{"compound": "orthorhombic Ni5YSi3", "space_group": "Cmcm", "method": "r²SCAN", "ρ_calc [g/cm³]": 6.43, "energy relative to the most stable decomposition products [meV atom⁻¹]": 26, "atomization energy per atom [eV/atom]": 5.29, "density of states at the Fermi level [per eV per atom]": 0.44}
{"compound": "Hg2MnUO6", "space_group": "P21/c", "method": "r²SCAN+U", "ρ_calc [g/cm³]": 9.87, "energy relative to the most stable decomposition products [meV atom⁻¹]": 83}
{"compound": "cubic NaCl3", "space_group": "Pa-3", "method": "r²SCAN", "ρ_calc [g/cm³]": 2.17, "energy relative to the most stable decomposition products [meV atom⁻¹]": 70, "atomization energy per atom [eV/atom]": 2.28}
{"compound": "Ca2Co4GaP3", "space_group": "P4mm", "method": "r²SCAN", "ρ_calc [g/cm³]": 5.45, "atomization energy per atom [eV/atom]": 4.34, "density of states at the Fermi level [per eV per atom]": 0.40}
{"compound": "CaCdSb2", "space_group": "Pnma", "method": "r²SCAN+rVV10", "ρ_calc [g/cm³]": 6.04, "energy relative to the most stable decomposition products [meV atom⁻¹]": 19, "atomization energy per atom [eV/atom]": 2.91, "density of states at the Fermi level [per eV per atom]": 0.04}
{"compound": "tetragonal OsTa", "space_group": "P4/mmm", "method": "PBE", "ρ_calc [g/cm³]": 18.96, "energy relative to the most stable decomposition products [meV atom⁻¹]": 21, "atomization energy per atom [eV/atom]": 8.52, "density of states at the Fermi level [per eV per atom]": 0.87}
{"compound": "cubic ZnZr3", "space_group": "Pm-3m", "method": "LDA", "ρ_calc [g/cm³]": 7.37, "density of states at the Fermi level [per eV per atom]": 0.75}
{"compound": "tetragonal YOBr", "space_group": "I4/mmm", "method": "r²SCAN+D3", "ρ_calc [g/cm³]": 4.46, "energy relative to the most stable decomposition products [meV atom⁻¹]": 23}
{"compound": "cubic ZnSr2TeO6", "space_group": "Fm-3m", "method": "r²SCAN", "ρ_calc [g/cm³]": 6.14, "atomization energy per atom [eV/atom]": 4.66}
{"compound": "orthorhombic LiGe2N3", "space_group": "Imm2", "method": "r²SCAN", "ρ_calc [g/cm³]": 4.90, "atomization energy per atom [eV/atom]": 4.37}
{"compound": "orthorhombic Al3PSe3", "space_group": "Pmn2_1", "method": "r²SCAN", "ρ_calc [g/cm³]": 3.49, "atomization energy per atom [eV/atom]": 4.00}
{"compound": "rhombohedral NdNaSe2", "space_group": "R-3m", "method": "r²SCAN+rVV10", "ρ_calc [g/cm³]": 5.02, "energy relative to the most stable decomposition products [meV atom⁻¹]": -76}
{"compound": "Ca2MgTeO6", "space_group": "C2/m", "method": "r²SCAN", "ρ_calc [g/cm³]": 4.65, "energy relative to the most stable decomposition products [meV atom⁻¹]": 19, "atomization energy per atom [eV/atom]": 5.05}
{"compound": "L12 Fe3Ga", "space_group": "Pm-3m", "method": "r²SCAN", "ρ_calc [g/cm³]": 8.15, "energy relative to the most stable decomposition products [meV atom⁻¹]": -26, "atomization energy per atom [eV/atom]": 4.33, "density of states at the Fermi level [per eV per atom]": 0.39}
{"compound": "orthorhombic GaNaCs2Sb2", "space_group": "Ibam", "method": "PBE", "ρ_calc [g/cm³]": 4.30, "energy relative to the most stable decomposition products [meV atom⁻¹]": -32, "atomization energy per atom [eV/atom]": 2.22}
{"compound": "triclinic Cr2F5", "space_group": "P-1", "method": "r²SCAN+U", "ρ_calc [g/cm³]": 3.34, "energy relative to the most stable decomposition products [meV atom⁻¹]": 27}